r2SCAN+rVV10 predicts that rhombohedral Ba4Bi3TeO12 (R-3, rhombohedral) has a calculated bandgap energy of 0.00 eV.
hybrid DFT (HSE06) predicts that rhombohedral Cu3TaTe3Se (R3m, rhombohedral) has a calculated bandgap energy of 1.70 eV.